DFT results

## sapphire (Al₂O₃), Al-site vanadium, charge -1, spin 3/2, about C3 symmetry, nucleus: Al with 6 O at 1.81 to 1.98 Å, 3.52 Å from the atom with the most spin, mean of 3 alike
DD-PBE0 on HSE06 geometries results
quadrupole coupling eQVzz/h of ²⁷Al: -3.82 MHz
net spin on the atom (in its Voronoi cell): 0.002 electrons